DFT results

formula, symmetry, functional, lowest zone-center optical phonon frequency (negative if imaginary) [cm^-1]
YAu, Cmcm, r2SCAN, 70.26